Calculated properties

F_O-V_O in polar orthorhombic HfO₂ [Pca2₁, orthorhombic] (charge 0, spin 1/2, on the O site with 3 Hf at a mean 2.10 Å and the O site with 4 Hf at a mean 2.18 Å, about C1 symmetry, nucleus: Hf with 7 O at 2.04 to 2.27 Å, 3.49 Å from the atom with the most spin) was studied in HSE06 (remark: hardly checked against measurements for such a metal; the electron may be partly the host's own; the orbital term is left out, and may be large; the isotropic part lacks core polarization), where its A_iso(¹⁷⁷Hf) equals 9.40 MHz and its ¹⁷⁷Hf anisotropic hyperfine parameter b (A∥ = a + 2b) equals 0.40 MHz.